* YPdIn2 (Cmcm): r²SCAN density ρ 8.02 g/cm³, decomposition energy (negative if stable) 8 meV per atom, cohesive energy E_c 4.02 eV/atom, DOS at E_F 0.39 per eV per atom
* Zn2Ga2O5 (P63/mmc, no. 194): r²SCAN density ρ 5.94 g/cm³, decomposition energy (negative if stable) 88 meV per atom, cohesive energy E_c 4.38 eV/atom
* ZrSiSe (I4/mmm): r2SCAN+rVV10 density ρ 5.94 g/cm³, decomposition energy (negative if stable) 34 meV per atom, cohesive energy E_c 5.70 eV/atom, DOS at E_F 0.18 per eV per atom [expt.: ZrSiSe (tetragonal, P4/nmm): density = 5.98 g/cm³ (X-ray density)]
* TaCr2 (Fd-3m, no. 227): GGA-PBEsol density ρ 11.74 g/cm³, decomposition energy (negative if stable) -59 meV per atom, DOS at E_F 0.97 per eV per atom [expt.: TaCr2 (phase not stated): density = 11.23 g/cm³ (X-ray density)]
* ScZr3C3 (C2/m, no. 12): r2SCAN+rVV10 density ρ 5.63 g/cm³, decomposition energy (negative if stable) 29 meV per atom, cohesive energy E_c 7.35 eV/atom, DOS at E_F 0.29 per eV per atom
* Na2Zn3O2Se2 (C2/c, no. 15): r²SCAN density ρ 4.44 g/cm³, decomposition energy (negative if stable) 85 meV per atom, cohesive energy E_c 3.19 eV/atom
* Mg2Ti3Pt23 (P2/m): r²SCAN density ρ 18.15 g/cm³, decomposition energy (negative if stable) 100 meV per atom, cohesive energy E_c 5.82 eV/atom, DOS at E_F 0.94 per eV per atom
* RuPdAlSi (P4/mmm, no. 123): r²SCAN density ρ 7.26 g/cm³, decomposition energy (negative if stable) 156 meV per atom, cohesive energy E_c 5.30 eV/atom, DOS at E_F 0.33 per eV per atom